- ordered Si1.5Ge0.5C3 (Cm, No. 8): vdW-DF-cx (remark: doubtful: it includes the strain energy of another functional's geometry) mixing energy relative to Si2C3 and Ge2C3 in the C2/m structure 3.161 meV per atom
- ordered Si0.5Ge1.5C3 (Cm, No. 8): DFT-PBEsol (remark: doubtful: the cell and its end members may not have kept one structure) mixing energy relative to Si2C3 and Ge2C3 in the C2/m structure 3.089 meV per atom